Relaxed structures from a DFT study of Ir(CH2CHCH2)3 adsorbed on Ir(111) precovered with 3.7 NH per nm²

They can include metastable forms and reference structures, such as a clean host or a free molecule. Learned potentials proposed many of the starting structures, and made any amorphous part.

A slab (C9H21Ir151N6), relaxed in rev-vdW-DF2 with the first 100 atoms held:
187
Lattice="13.643 0 0 -6.8215 11.8152 0 0 0 32.5" pbc="T T F"
Ir 1.364 0.788 6
Ir 4.093 0.788 6
Ir 6.821 0.788 6
Ir 9.55 0.788 6
Ir 12.279 0.788 6
Ir 0 3.151 6
Ir 2.729 3.151 6
Ir 5.457 3.151 6
Ir 8.186 3.151 6
Ir 10.914 3.151 6
Ir -1.364 5.514 6
Ir 1.364 5.514 6
Ir 4.093 5.514 6
Ir 6.822 5.514 6
Ir 9.55 5.514 6
Ir -2.729 7.877 6
Ir 0 7.877 6
Ir 2.729 7.877 6
Ir 5.457 7.877 6
Ir 8.186 7.877 6
Ir -4.093 10.24 6
Ir -1.364 10.24 6
Ir 1.364 10.24 6
Ir 4.093 10.24 6
Ir 6.822 10.24 6
Ir 0 0 8.228
Ir 2.729 0 8.228
Ir 5.457 0 8.228
Ir 8.186 0 8.228
Ir 10.914 0 8.228
Ir -1.364 2.363 8.228
Ir 1.364 2.363 8.228
Ir 4.093 2.363 8.228
Ir 6.822 2.363 8.228
Ir 9.55 2.363 8.228
Ir -2.729 4.726 8.228
Ir 0 4.726 8.228
Ir 2.729 4.726 8.228
Ir 5.457 4.726 8.228
Ir 8.186 4.726 8.228
Ir -4.093 7.089 8.228
Ir -1.364 7.089 8.228
Ir 1.364 7.089 8.228
Ir 4.093 7.089 8.228
Ir 6.821 7.089 8.228
Ir -5.457 9.452 8.228
Ir -2.729 9.452 8.228
Ir 0 9.452 8.228
Ir 2.729 9.452 8.228
Ir 5.457 9.452 8.228
Ir 0 1.575 10.456
Ir 2.729 1.575 10.456
Ir 5.457 1.575 10.456
Ir 8.186 1.575 10.456
Ir 10.914 1.575 10.456
Ir -1.364 3.938 10.456
Ir 1.364 3.938 10.456
Ir 4.093 3.938 10.456
Ir 6.822 3.938 10.456
Ir 9.55 3.938 10.456
Ir -2.729 6.301 10.456
Ir 0 6.301 10.456
Ir 2.729 6.301 10.456
Ir 5.457 6.301 10.456
Ir 8.186 6.301 10.456
Ir -4.093 8.665 10.456
Ir -1.364 8.665 10.456
Ir 1.364 8.665 10.456
Ir 4.093 8.665 10.456
Ir 6.821 8.665 10.456
Ir -5.457 11.027 10.456
Ir -2.729 11.027 10.456
Ir 0 11.027 10.456
Ir 2.729 11.027 10.456
Ir 5.457 11.027 10.456
Ir 1.364 0.788 12.684
Ir 4.093 0.788 12.684
Ir 6.821 0.788 12.684
Ir 9.55 0.788 12.684
Ir 12.279 0.788 12.684
Ir 0 3.151 12.684
Ir 2.729 3.151 12.684
Ir 5.457 3.151 12.684
Ir 8.186 3.151 12.684
Ir 10.914 3.151 12.684
Ir -1.364 5.514 12.684
Ir 1.364 5.514 12.684
Ir 4.093 5.514 12.684
Ir 6.822 5.514 12.684
Ir 9.55 5.514 12.684
Ir -2.729 7.877 12.684
Ir 0 7.877 12.684
Ir 2.729 7.877 12.684
Ir 5.457 7.877 12.684
Ir 8.186 7.877 12.684
Ir -4.093 10.24 12.684
Ir -1.364 10.24 12.684
Ir 1.364 10.24 12.684
Ir 4.093 10.24 12.684
Ir 6.822 10.24 12.684
Ir 5.453 0.003 14.9
Ir 10.914 0 14.862
Ir -1.362 2.362 14.909
Ir 1.37 2.366 14.906
Ir 4.089 2.359 14.856
Ir 6.818 2.371 14.904
Ir 9.551 2.363 14.911
Ir -2.727 4.727 14.911
Ir 0.003 4.731 14.863
Ir 2.727 4.728 14.924
Ir 5.46 4.715 14.911
Ir 8.186 4.727 14.858
Ir -1.354 7.093 14.902
Ir 1.368 7.089 14.946
Ir 4.085 7.087 14.882
Ir 6.832 7.092 14.912
Ir 9.543 7.088 14.905
Ir 5.452 9.449 14.926
Ir -5.455 9.456 14.856
Ir -2.734 9.452 14.903
Ir 0 9.451 14.897
Ir 2.721 9.455 14.916
Ir -4.08 11.808 14.925
Ir 1.362 11.808 14.898
Ir 6.821 11.809 14.904
Ir 8.141 1.547 17.056
Ir 0.037 1.551 17.066
Ir 1.361 3.937 17.135
Ir 6.827 3.94 17.142
Ir 4.097 3.976 17.14
Ir -0.02 6.34 17.138
Ir 5.448 6.313 17.056
Ir 8.188 6.297 17.144
Ir -2.726 6.356 17.058
Ir 4.106 8.643 17.08
Ir 6.783 8.646 17.148
Ir -2.716 11.021 17.15
Ir 2.694 11.029 17.126
Ir 2.69 1.557 17.157
Ir 5.491 1.595 17.158
Ir 10.914 1.632 17.175
Ir -1.413 3.913 17.172
Ir 9.599 3.911 17.182
Ir 2.766 6.298 17.152
Ir -4.098 8.625 17.159
Ir -1.366 8.63 17.158
Ir 1.391 8.665 17.176
Ir 0.028 11.05 17.155
Ir 5.456 11.027 17.153
Ir -5.461 11.068 17.158
N 10.888 0.011 18.374
N 4.083 2.37 18.369
N -0.016 4.74 18.37
N 8.207 4.714 18.391
N 8.173 9.455 18.372
N -1.341 10.228 18.399
H 3.779 8.487 19.192
C 2.865 6.48 19.323
C 1.607 8.653 19.305
H 10.884 0.012 19.398
H 4.08 2.366 19.393
H -0.03 4.72 19.395
H 8.21 4.714 19.416
H 8.168 9.454 19.397
H -1.334 10.224 19.423
H 3.775 5.912 19.579
C 2.873 7.939 19.613
H 1.611 9.701 19.634
H 1.963 5.969 19.689
H 0.719 8.132 19.697
H 5.942 7.283 20.036
C 5.61 7.826 20.927
H 5.775 8.91 20.88
H 0.87 6.876 21.558
Ir 3.582 7.5 21.609
H 1.424 9.305 21.952
C 5.598 7.175 22.205
H 5.904 6.133 22.331
C 1.601 7.171 22.313
C 1.922 8.538 22.547
H 2.414 5.174 22.63
C 2.483 6.222 22.936
C 4.939 7.895 23.249
H 5.053 8.982 23.308
H 2.263 8.86 23.534
H 2.777 6.369 23.98
H 4.779 7.401 24.211

A slab (C9H21Ir151N6), relaxed in rev-vdW-DF2 with the first 100 atoms held:
187
Lattice="13.643 0 0 -6.8215 11.8152 0 0 0 32.5" pbc="T T F"
Ir 1.364 0.788 6
Ir 4.093 0.788 6
Ir 6.821 0.788 6
Ir 9.55 0.788 6
Ir 12.279 0.788 6
Ir 0 3.151 6
Ir 2.729 3.151 6
Ir 5.457 3.151 6
Ir 8.186 3.151 6
Ir 10.914 3.151 6
Ir -1.364 5.514 6
Ir 1.364 5.514 6
Ir 4.093 5.514 6
Ir 6.822 5.514 6
Ir 9.55 5.514 6
Ir -2.729 7.877 6
Ir 0 7.877 6
Ir 2.729 7.877 6
Ir 5.457 7.877 6
Ir 8.186 7.877 6
Ir -4.093 10.24 6
Ir -1.364 10.24 6
Ir 1.364 10.24 6
Ir 4.093 10.24 6
Ir 6.822 10.24 6
Ir 0 0 8.228
Ir 2.729 0 8.228
Ir 5.457 0 8.228
Ir 8.186 0 8.228
Ir 10.914 0 8.228
Ir -1.364 2.363 8.228
Ir 1.364 2.363 8.228
Ir 4.093 2.363 8.228
Ir 6.822 2.363 8.228
Ir 9.55 2.363 8.228
Ir -2.729 4.726 8.228
Ir 0 4.726 8.228
Ir 2.729 4.726 8.228
Ir 5.457 4.726 8.228
Ir 8.186 4.726 8.228
Ir -4.093 7.089 8.228
Ir -1.364 7.089 8.228
Ir 1.364 7.089 8.228
Ir 4.093 7.089 8.228
Ir 6.821 7.089 8.228
Ir -5.457 9.452 8.228
Ir -2.729 9.452 8.228
Ir 0 9.452 8.228
Ir 2.729 9.452 8.228
Ir 5.457 9.452 8.228
Ir 0 1.575 10.456
Ir 2.729 1.575 10.456
Ir 5.457 1.575 10.456
Ir 8.186 1.575 10.456
Ir 10.914 1.575 10.456
Ir -1.364 3.938 10.456
Ir 1.364 3.938 10.456
Ir 4.093 3.938 10.456
Ir 6.822 3.938 10.456
Ir 9.55 3.938 10.456
Ir -2.729 6.301 10.456
Ir 0 6.301 10.456
Ir 2.729 6.301 10.456
Ir 5.457 6.301 10.456
Ir 8.186 6.301 10.456
Ir -4.093 8.665 10.456
Ir -1.364 8.665 10.456
Ir 1.364 8.665 10.456
Ir 4.093 8.665 10.456
Ir 6.821 8.665 10.456
Ir -5.457 11.027 10.456
Ir -2.729 11.027 10.456
Ir 0 11.027 10.456
Ir 2.729 11.027 10.456
Ir 5.457 11.027 10.456
Ir 1.364 0.788 12.684
Ir 4.093 0.788 12.684
Ir 6.821 0.788 12.684
Ir 9.55 0.788 12.684
Ir 12.279 0.788 12.684
Ir 0 3.151 12.684
Ir 2.729 3.151 12.684
Ir 5.457 3.151 12.684
Ir 8.186 3.151 12.684
Ir 10.914 3.151 12.684
Ir -1.364 5.514 12.684
Ir 1.364 5.514 12.684
Ir 4.093 5.514 12.684
Ir 6.822 5.514 12.684
Ir 9.55 5.514 12.684
Ir -2.729 7.877 12.684
Ir 0 7.877 12.684
Ir 2.729 7.877 12.684
Ir 5.457 7.877 12.684
Ir 8.186 7.877 12.684
Ir -4.093 10.24 12.684
Ir -1.364 10.24 12.684
Ir 1.364 10.24 12.684
Ir 4.093 10.24 12.684
Ir 6.822 10.24 12.684
Ir 2.732 0.001 14.902
Ir 8.183 0.001 14.893
Ir -1.362 2.372 14.907
Ir 1.359 2.355 14.906
Ir 4.088 2.364 14.892
Ir 6.825 2.365 14.896
Ir 9.552 2.362 14.907
Ir 0.006 4.729 14.905
Ir 2.727 4.73 14.904
Ir 5.456 4.721 14.89
Ir 8.188 4.732 14.909
Ir 10.912 4.724 14.906
Ir -4.086 7.085 14.909
Ir -1.358 7.095 14.903
Ir 1.366 7.09 14.942
Ir 4.084 7.089 14.908
Ir 6.818 7.092 14.897
Ir -2.738 9.448 14.91
Ir 2.718 9.445 14.912
Ir 5.447 9.448 14.918
Ir 0 9.452 14.903
Ir 8.183 9.454 14.894
Ir -1.367 11.81 14.892
Ir 4.094 11.814 14.897
Ir 6.818 11.812 14.896
Ir -0.023 1.575 17.142
Ir 5.456 1.573 17.074
Ir -1.362 3.947 17.14
Ir 1.366 3.919 17.145
Ir 9.538 3.931 17.139
Ir 5.442 6.247 17.061
Ir -2.722 6.301 17.146
Ir 0.008 6.31 17.133
Ir 2.728 6.32 17.143
Ir 8.194 6.318 17.148
Ir -4.103 8.647 17.144
Ir -1.374 8.68 17.142
Ir 4.129 8.686 17.084
Ir 2.676 11.039 17.058
Ir -5.409 11.053 17.074
Ir 2.73 1.535 17.156
Ir 8.195 1.529 17.162
Ir 10.927 1.578 17.152
Ir 4.151 3.942 17.166
Ir 6.782 3.97 17.168
Ir 1.386 8.657 17.171
Ir 6.782 8.702 17.179
Ir 5.468 10.978 17.183
Ir -2.768 11.053 17.167
Ir 0.034 11.066 17.164
N 12.275 0.759 18.416
N 2.755 3.141 18.391
N 8.159 3.138 18.39
N -1.355 5.522 18.421
N 8.155 7.896 18.416
N -1.362 10.271 18.392
H 3.78 8.434 19.194
C 2.777 6.463 19.325
C 1.616 8.685 19.303
H 12.279 0.78 19.439
H 2.747 3.123 19.415
H 8.177 3.142 19.414
H -1.384 5.504 19.444
H 8.171 7.887 19.44
H -1.368 10.264 19.416
H 3.658 5.845 19.569
C 2.852 7.919 19.602
H 1.677 9.738 19.61
H 1.842 5.996 19.661
H 0.71 8.219 19.719
H 5.852 6.955 19.993
H 5.841 8.622 20.782
C 5.591 7.558 20.87
H 0.81 6.976 21.574
Ir 3.554 7.417 21.589
H 1.526 9.367 21.947
C 5.543 6.943 22.165
H 5.768 5.884 22.315
C 1.565 7.228 22.322
C 1.978 8.571 22.542
H 2.242 5.181 22.644
C 2.39 6.224 22.94
C 4.955 7.744 23.195
H 5.162 8.818 23.225
H 2.353 8.876 23.522
H 2.71 6.358 23.977
H 4.769 7.29 24.172

A slab (C9H21Ir151N6), relaxed in rev-vdW-DF2 with the first 100 atoms held:
187
Lattice="13.643 0 0 -6.8215 11.8152 0 0 0 32.5" pbc="T T F"
Ir 1.364 0.788 6
Ir 4.093 0.788 6
Ir 6.821 0.788 6
Ir 9.55 0.788 6
Ir 12.279 0.788 6
Ir 0 3.151 6
Ir 2.729 3.151 6
Ir 5.457 3.151 6
Ir 8.186 3.151 6
Ir 10.914 3.151 6
Ir -1.364 5.514 6
Ir 1.364 5.514 6
Ir 4.093 5.514 6
Ir 6.822 5.514 6
Ir 9.55 5.514 6
Ir -2.729 7.877 6
Ir 0 7.877 6
Ir 2.729 7.877 6
Ir 5.457 7.877 6
Ir 8.186 7.877 6
Ir -4.093 10.24 6
Ir -1.364 10.24 6
Ir 1.364 10.24 6
Ir 4.093 10.24 6
Ir 6.822 10.24 6
Ir 0 0 8.228
Ir 2.729 0 8.228
Ir 5.457 0 8.228
Ir 8.186 0 8.228
Ir 10.914 0 8.228
Ir -1.364 2.363 8.228
Ir 1.364 2.363 8.228
Ir 4.093 2.363 8.228
Ir 6.822 2.363 8.228
Ir 9.55 2.363 8.228
Ir -2.729 4.726 8.228
Ir 0 4.726 8.228
Ir 2.729 4.726 8.228
Ir 5.457 4.726 8.228
Ir 8.186 4.726 8.228
Ir -4.093 7.089 8.228
Ir -1.364 7.089 8.228
Ir 1.364 7.089 8.228
Ir 4.093 7.089 8.228
Ir 6.821 7.089 8.228
Ir -5.457 9.452 8.228
Ir -2.729 9.452 8.228
Ir 0 9.452 8.228
Ir 2.729 9.452 8.228
Ir 5.457 9.452 8.228
Ir 0 1.575 10.456
Ir 2.729 1.575 10.456
Ir 5.457 1.575 10.456
Ir 8.186 1.575 10.456
Ir 10.914 1.575 10.456
Ir -1.364 3.938 10.456
Ir 1.364 3.938 10.456
Ir 4.093 3.938 10.456
Ir 6.822 3.938 10.456
Ir 9.55 3.938 10.456
Ir -2.729 6.301 10.456
Ir 0 6.301 10.456
Ir 2.729 6.301 10.456
Ir 5.457 6.301 10.456
Ir 8.186 6.301 10.456
Ir -4.093 8.665 10.456
Ir -1.364 8.665 10.456
Ir 1.364 8.665 10.456
Ir 4.093 8.665 10.456
Ir 6.821 8.665 10.456
Ir -5.457 11.027 10.456
Ir -2.729 11.027 10.456
Ir 0 11.027 10.456
Ir 2.729 11.027 10.456
Ir 5.457 11.027 10.456
Ir 1.364 0.788 12.684
Ir 4.093 0.788 12.684
Ir 6.821 0.788 12.684
Ir 9.55 0.788 12.684
Ir 12.279 0.788 12.684
Ir 0 3.151 12.684
Ir 2.729 3.151 12.684
Ir 5.457 3.151 12.684
Ir 8.186 3.151 12.684
Ir 10.914 3.151 12.684
Ir -1.364 5.514 12.684
Ir 1.364 5.514 12.684
Ir 4.093 5.514 12.684
Ir 6.822 5.514 12.684
Ir 9.55 5.514 12.684
Ir -2.729 7.877 12.684
Ir 0 7.877 12.684
Ir 2.729 7.877 12.684
Ir 5.457 7.877 12.684
Ir 8.186 7.877 12.684
Ir -4.093 10.24 12.684
Ir -1.364 10.24 12.684
Ir 1.364 10.24 12.684
Ir 4.093 10.24 12.684
Ir 6.822 10.24 12.684
Ir 2.73 0 14.911
Ir 5.455 0 14.859
Ir 13.64 0 14.86
Ir -1.361 2.355 14.925
Ir 1.353 2.362 14.91
Ir 4.103 2.367 14.908
Ir 6.821 2.355 14.924
Ir 9.55 2.363 14.878
Ir -2.722 4.728 14.914
Ir 0.004 4.729 14.858
Ir 2.727 4.736 14.921
Ir 5.454 4.725 14.858
Ir 8.182 4.729 14.916
Ir -4.091 7.088 14.859
Ir -1.364 7.083 14.9
Ir 1.369 7.094 14.944
Ir 4.087 7.084 14.912
Ir 6.828 7.078 14.902
Ir -5.453 9.454 14.907
Ir -2.728 9.454 14.907
Ir 0.001 9.456 14.901
Ir 2.719 9.45 14.912
Ir 5.451 9.454 14.908
Ir 1.359 11.812 14.901
Ir 4.098 11.813 14.902
Ir -0.012 1.561 17.125
Ir 2.728 1.614 17.071
Ir 5.467 1.565 17.125
Ir -1.405 3.913 17.143
Ir 4.06 3.908 17.149
Ir 9.553 3.951 17.071
Ir -2.721 6.301 17.149
Ir -0.029 6.334 17.139
Ir 2.74 6.322 17.144
Ir 5.479 6.341 17.132
Ir 8.186 6.306 17.142
Ir -1.33 8.639 17.057
Ir 6.795 8.646 17.062
Ir 4.106 8.682 17.078
Ir -0.002 11.001 17.144
Ir 2.735 11.031 17.137
Ir 8.182 1.603 17.163
Ir 10.918 1.607 17.163
Ir 1.41 3.903 17.164
Ir 6.874 3.907 17.152
Ir -4.094 8.718 17.18
Ir 1.35 8.697 17.168
Ir -5.405 10.999 17.179
Ir -2.777 11.002 17.184
Ir 5.458 10.997 17.162
N 5.466 4.723 18.347
N 9.549 0.797 18.409
N 0.006 4.718 18.353
N -4.09 7.108 18.39
N -6.801 11.799 18.387
N -1.373 11.798 18.384
H 3.712 8.496 19.22
C 2.776 6.503 19.311
C 1.549 8.695 19.307
H 9.555 0.783 19.433
H -0.014 4.691 19.378
H 5.492 4.695 19.372
H -4.092 7.107 19.414
H -6.795 11.808 19.411
H -1.373 11.811 19.409
H 3.669 5.925 19.598
C 2.798 7.957 19.619
H 1.573 9.742 19.639
H 1.861 6.004 19.656
H 0.646 8.2 19.695
H 5.86 7.355 20.1
C 5.493 7.861 20.999
H 5.635 8.948 20.987
H 0.751 6.834 21.49
Ir 3.456 7.476 21.627
H 1.272 9.254 21.956
C 1.46 7.115 22.271
C 5.468 7.174 22.257
H 5.797 6.137 22.366
C 1.764 8.477 22.545
H 2.282 5.117 22.563
C 2.334 6.158 22.895
C 4.77 7.85 23.305
H 4.858 8.937 23.399
H 2.078 8.779 23.548
H 2.599 6.283 23.948
H 4.598 7.325 24.249

A slab (C9H21Ir151N6), relaxed in rev-vdW-DF2 with the first 100 atoms held:
187
Lattice="13.643 0 0 -6.8215 11.8152 0 0 0 32.5" pbc="T T F"
Ir 1.364 0.788 6
Ir 4.093 0.788 6
Ir 6.821 0.788 6
Ir 9.55 0.788 6
Ir 12.279 0.788 6
Ir 0 3.151 6
Ir 2.729 3.151 6
Ir 5.457 3.151 6
Ir 8.186 3.151 6
Ir 10.914 3.151 6
Ir -1.364 5.514 6
Ir 1.364 5.514 6
Ir 4.093 5.514 6
Ir 6.822 5.514 6
Ir 9.55 5.514 6
Ir -2.729 7.877 6
Ir 0 7.877 6
Ir 2.729 7.877 6
Ir 5.457 7.877 6
Ir 8.186 7.877 6
Ir -4.093 10.24 6
Ir -1.364 10.24 6
Ir 1.364 10.24 6
Ir 4.093 10.24 6
Ir 6.822 10.24 6
Ir 0 0 8.228
Ir 2.729 0 8.228
Ir 5.457 0 8.228
Ir 8.186 0 8.228
Ir 10.914 0 8.228
Ir -1.364 2.363 8.228
Ir 1.364 2.363 8.228
Ir 4.093 2.363 8.228
Ir 6.822 2.363 8.228
Ir 9.55 2.363 8.228
Ir -2.729 4.726 8.228
Ir 0 4.726 8.228
Ir 2.729 4.726 8.228
Ir 5.457 4.726 8.228
Ir 8.186 4.726 8.228
Ir -4.093 7.089 8.228
Ir -1.364 7.089 8.228
Ir 1.364 7.089 8.228
Ir 4.093 7.089 8.228
Ir 6.821 7.089 8.228
Ir -5.457 9.452 8.228
Ir -2.729 9.452 8.228
Ir 0 9.452 8.228
Ir 2.729 9.452 8.228
Ir 5.457 9.452 8.228
Ir 0 1.575 10.456
Ir 2.729 1.575 10.456
Ir 5.457 1.575 10.456
Ir 8.186 1.575 10.456
Ir 10.914 1.575 10.456
Ir -1.364 3.938 10.456
Ir 1.364 3.938 10.456
Ir 4.093 3.938 10.456
Ir 6.822 3.938 10.456
Ir 9.55 3.938 10.456
Ir -2.729 6.301 10.456
Ir 0 6.301 10.456
Ir 2.729 6.301 10.456
Ir 5.457 6.301 10.456
Ir 8.186 6.301 10.456
Ir -4.093 8.665 10.456
Ir -1.364 8.665 10.456
Ir 1.364 8.665 10.456
Ir 4.093 8.665 10.456
Ir 6.821 8.665 10.456
Ir -5.457 11.027 10.456
Ir -2.729 11.027 10.456
Ir 0 11.027 10.456
Ir 2.729 11.027 10.456
Ir 5.457 11.027 10.456
Ir 1.364 0.788 12.684
Ir 4.093 0.788 12.684
Ir 6.821 0.788 12.684
Ir 9.55 0.788 12.684
Ir 12.279 0.788 12.684
Ir 0 3.151 12.684
Ir 2.729 3.151 12.684
Ir 5.457 3.151 12.684
Ir 8.186 3.151 12.684
Ir 10.914 3.151 12.684
Ir -1.364 5.514 12.684
Ir 1.364 5.514 12.684
Ir 4.093 5.514 12.684
Ir 6.822 5.514 12.684
Ir 9.55 5.514 12.684
Ir -2.729 7.877 12.684
Ir 0 7.877 12.684
Ir 2.729 7.877 12.684
Ir 5.457 7.877 12.684
Ir 8.186 7.877 12.684
Ir -4.093 10.24 12.684
Ir -1.364 10.24 12.684
Ir 1.364 10.24 12.684
Ir 4.093 10.24 12.684
Ir 6.822 10.24 12.684
Ir 0.005 0.004 14.877
Ir 8.186 0.006 14.89
Ir -1.359 2.372 14.9
Ir 1.361 2.362 14.932
Ir 4.087 2.363 14.86
Ir 6.818 2.363 14.903
Ir 9.552 2.362 14.908
Ir 0.005 4.727 14.862
Ir 2.728 4.724 14.937
Ir 5.46 4.713 14.9
Ir 8.186 4.725 14.89
Ir 10.915 4.72 14.899
Ir -4.086 7.096 14.895
Ir -1.358 7.091 14.911
Ir 1.37 7.089 14.937
Ir 4.087 7.089 14.902
Ir 6.82 7.098 14.895
Ir 2.716 9.448 14.905
Ir -5.456 9.453 14.895
Ir -2.731 9.455 14.86
Ir -0.006 9.451 14.91
Ir 5.447 9.46 14.933
Ir -4.091 11.812 14.931
Ir -1.38 11.812 14.912
Ir 4.105 11.81 14.91
Ir 2.675 1.55 17.145
Ir 10.923 1.575 17.13
Ir 1.355 3.933 17.134
Ir -1.405 3.964 17.145
Ir 4.112 3.971 17.139
Ir -2.778 6.272 17.051
Ir -0.013 6.349 17.149
Ir 5.489 6.279 17.054
Ir 8.178 6.362 17.077
Ir 6.822 8.619 17.147
Ir 4.065 8.662 17.096
Ir -2.731 11.014 17.131
Ir 2.695 11.033 17.059
Ir 0.029 11.072 17.064
Ir 5.465 1.53 17.162
Ir 8.182 1.549 17.157
Ir 0.012 1.583 17.16
Ir 9.591 3.945 17.161
Ir 6.825 3.979 17.165
Ir 2.772 6.309 17.153
Ir -4.094 8.62 17.16
Ir -1.322 8.64 17.162
Ir 1.354 8.685 17.18
Ir -5.439 11.03 17.157
Ir 5.389 10.997 17.299
N 12.266 0.867 18.44
N 4.075 2.361 18.361
N 8.197 3.156 18.389
N -0.009 4.75 18.38
N -2.709 9.433 18.385
N 6.878 10.171 18.415
H 3.775 8.515 19.196
C 2.851 6.507 19.323
C 1.601 8.697 19.306
H 4.068 2.356 19.385
H 8.208 3.144 19.413
H -0.03 4.731 19.405
H -2.71 9.434 19.409
H 6.913 10.141 19.439
H 12.247 0.902 19.464
H 3.762 5.943 19.584
C 2.861 7.968 19.603
H 1.626 9.747 19.628
H 1.947 5.999 19.685
H 0.711 8.199 19.717
H 5.937 7.367 20.068
C 5.575 7.878 20.966
H 5.714 8.967 20.96
H 0.825 6.921 21.522
Ir 3.543 7.518 21.611
H 1.4 9.342 21.939
C 5.556 7.2 22.227
H 5.877 6.162 22.336
C 1.55 7.203 22.288
C 1.883 8.565 22.536
H 2.337 5.195 22.601
C 2.414 6.24 22.915
C 4.875 7.895 23.274
H 4.979 8.982 23.356
H 2.214 8.878 23.529
H 2.696 6.376 23.963
H 4.705 7.383 24.225

A slab (C9H21Ir151N6), relaxed in rev-vdW-DF2 with the first 100 atoms held:
187
Lattice="13.643 0 0 -6.8215 11.8152 0 0 0 32.5" pbc="T T F"
Ir 1.364 0.788 6
Ir 4.093 0.788 6
Ir 6.821 0.788 6
Ir 9.55 0.788 6
Ir 12.279 0.788 6
Ir 0 3.151 6
Ir 2.729 3.151 6
Ir 5.457 3.151 6
Ir 8.186 3.151 6
Ir 10.914 3.151 6
Ir -1.364 5.514 6
Ir 1.364 5.514 6
Ir 4.093 5.514 6
Ir 6.822 5.514 6
Ir 9.55 5.514 6
Ir -2.729 7.877 6
Ir 0 7.877 6
Ir 2.729 7.877 6
Ir 5.457 7.877 6
Ir 8.186 7.877 6
Ir -4.093 10.24 6
Ir -1.364 10.24 6
Ir 1.364 10.24 6
Ir 4.093 10.24 6
Ir 6.822 10.24 6
Ir 0 0 8.228
Ir 2.729 0 8.228
Ir 5.457 0 8.228
Ir 8.186 0 8.228
Ir 10.914 0 8.228
Ir -1.364 2.363 8.228
Ir 1.364 2.363 8.228
Ir 4.093 2.363 8.228
Ir 6.822 2.363 8.228
Ir 9.55 2.363 8.228
Ir -2.729 4.726 8.228
Ir 0 4.726 8.228
Ir 2.729 4.726 8.228
Ir 5.457 4.726 8.228
Ir 8.186 4.726 8.228
Ir -4.093 7.089 8.228
Ir -1.364 7.089 8.228
Ir 1.364 7.089 8.228
Ir 4.093 7.089 8.228
Ir 6.821 7.089 8.228
Ir -5.457 9.452 8.228
Ir -2.729 9.452 8.228
Ir 0 9.452 8.228
Ir 2.729 9.452 8.228
Ir 5.457 9.452 8.228
Ir 0 1.575 10.456
Ir 2.729 1.575 10.456
Ir 5.457 1.575 10.456
Ir 8.186 1.575 10.456
Ir 10.914 1.575 10.456
Ir -1.364 3.938 10.456
Ir 1.364 3.938 10.456
Ir 4.093 3.938 10.456
Ir 6.822 3.938 10.456
Ir 9.55 3.938 10.456
Ir -2.729 6.301 10.456
Ir 0 6.301 10.456
Ir 2.729 6.301 10.456
Ir 5.457 6.301 10.456
Ir 8.186 6.301 10.456
Ir -4.093 8.665 10.456
Ir -1.364 8.665 10.456
Ir 1.364 8.665 10.456
Ir 4.093 8.665 10.456
Ir 6.821 8.665 10.456
Ir -5.457 11.027 10.456
Ir -2.729 11.027 10.456
Ir 0 11.027 10.456
Ir 2.729 11.027 10.456
Ir 5.457 11.027 10.456
Ir 1.364 0.788 12.684
Ir 4.093 0.788 12.684
Ir 6.821 0.788 12.684
Ir 9.55 0.788 12.684
Ir 12.279 0.788 12.684
Ir 0 3.151 12.684
Ir 2.729 3.151 12.684
Ir 5.457 3.151 12.684
Ir 8.186 3.151 12.684
Ir 10.914 3.151 12.684
Ir -1.364 5.514 12.684
Ir 1.364 5.514 12.684
Ir 4.093 5.514 12.684
Ir 6.822 5.514 12.684
Ir 9.55 5.514 12.684
Ir -2.729 7.877 12.684
Ir 0 7.877 12.684
Ir 2.729 7.877 12.684
Ir 5.457 7.877 12.684
Ir 8.186 7.877 12.684
Ir -4.093 10.24 12.684
Ir -1.364 10.24 12.684
Ir 1.364 10.24 12.684
Ir 4.093 10.24 12.684
Ir 6.822 10.24 12.684
Ir 2.732 0 14.905
Ir 5.456 0.002 14.864
Ir 8.187 0.003 14.91
Ir 10.911 0.003 14.87
Ir 13.639 -0.001 14.9
Ir 1.365 2.362 14.879
Ir 4.098 2.357 14.922
Ir 6.808 2.361 14.916
Ir 9.555 2.366 14.908
Ir 12.277 2.352 14.908
Ir 0.003 4.732 14.906
Ir 2.738 4.727 14.913
Ir 5.46 4.728 14.861
Ir 8.183 4.728 14.908
Ir 10.909 4.727 14.89
Ir -1.365 7.08 14.9
Ir 1.364 7.089 14.868
Ir 4.092 7.082 14.907
Ir 6.827 7.08 14.912
Ir 9.548 7.088 14.896
Ir -5.459 9.454 14.894
Ir -2.724 9.459 14.899
Ir 0.001 9.452 14.91
Ir 2.729 9.451 14.906
Ir 5.455 9.455 14.896
Ir 5.444 1.562 17.131
Ir 8.191 1.628 17.066
Ir 10.925 1.632 17.147
Ir -1.322 3.908 17.08
Ir 1.364 3.957 17.072
Ir 2.732 6.3 17.147
Ir -1.412 8.631 17.057
Ir 4.132 8.646 17.065
Ir -4.102 8.727 17.077
Ir 6.827 8.674 17.073
Ir -0.014 1.603 17.16
Ir 2.724 1.609 17.163
Ir 4.043 3.916 17.153
Ir 6.829 3.904 17.165
Ir 9.545 3.915 17.171
Ir -2.692 6.321 17.177
Ir -0.061 6.274 17.16
Ir 8.191 6.349 17.166
Ir 5.46 6.352 17.151
Ir 1.361 8.716 17.173
Ir -5.464 11 17.175
Ir -2.727 10.987 17.165
Ir 0.053 10.999 17.179
Ir 2.676 11 17.175
Ir 5.465 10.991 17.16
N 10.897 0.012 18.355
N 1.351 0.797 18.386
N 5.444 4.736 18.361
N 9.561 5.524 18.395
N 1.336 7.093 18.365
N -1.342 11.797 18.385
H 10.903 0.016 19.381
H 1.339 0.833 19.441
H 5.443 4.751 19.385
H 9.565 5.52 19.419
H 1.334 7.087 19.39
H -1.334 11.795 19.41
H 1.065 3.245 19.683
H 6.302 11.417 20.01
H -3.493 11.771 20.08
H 12.407 1.886 20.739
H 3.246 2.848 20.79
C 1.1 3.164 20.775
C 3.143 0.163 21.138
C 6.371 11.695 21.065
H 0.3 3.695 21.3
H -5.015 10.275 21.314
C 2.355 2.987 21.411
C 12.748 1.163 21.487
H 3.947 0.683 21.667
Ir 1.246 1.163 21.771
H 6.323 10.858 21.768
C -4.522 11.086 21.856
C -0.648 1.572 22.829
C 2.394 2.733 22.812
H -0.878 2.604 23.107
C -4.917 11.405 23.184
H 3.35 2.459 23.264
H 1.703 3.253 23.478
H 12.908 0.848 23.642
H -5.676 10.781 23.662
H 2.612 0.06 23.868
